1. CaIn₂As (P4/mmm): WC density of states within about 0.2 eV of the Fermi level 0.390 states/eV per atom, mean Fermi velocity 7.942 10⁵ m/s